[r2SCAN] monoclinic hafnium(IV) oxide, Hf-site Li, spin magnetic moments of 1 and 0 μB in charge states -2 and -3, respectively (remark: one charge is never the lowest (negative U); the host also self-traps holes; such energies were too low in their lab check): vertical photoionization energy (hole release from charge -2) = 1.90 eV